DFT results

When the (110) surface of Mn7Cu2Ga3 (Immm) is calculated with r²SCAN, the γ$_{surf}$ is 1.58 J m-2.